DFT-PBEsol run on FeCoNi2 [Pmmm], -3% biaxial strain in the (001) plane finished: lattice parameter a = 2.367 Å, b-axis lattice constant = 3.443 Å, unit-cell edge length c = 4.993 Å, density = 9.472 g/cm^3, mean nearest-neighbour distance = 2.367 Å, minimum first-shell distance around Ni = 2.367 Å